Calculated properties

[r2SCAN meta-GGA] WRuAl (space group #63): bare conduction-electron plasma energy Ep = 4.57 eV, minimum Drude plasma frequency over polarization directions = 2.63 eV, ħω of the lowest plasmon = 23.62 eV, solar absorptivity of the opaque material = 47 %, fraction of daylight transmitted by a 10-nm-thick film = 18 %, spectral width of the hyperbolic regime = 0.00 eV
[r2SCAN+rVV10] PdInTe4 (space group #12): bare conduction-electron plasma energy Ep = 4.50 eV, minimum Drude plasma frequency over polarization directions = 4.25 eV, ħω of the lowest plasmon = 16.46 eV, plasmonic quality factor −ε1/ε2 at 633 nm = 0.64, solar absorptivity of the opaque material = 33 %, fraction of daylight transmitted by a 10-nm-thick film = 26 %